Calculated properties

With r²SCAN-L, we obtain for VIr3In2 [P4/mmm] (remark: doubtful: it includes the strain energy of another functional's geometry) a formation energy of -0.27 eV/atom.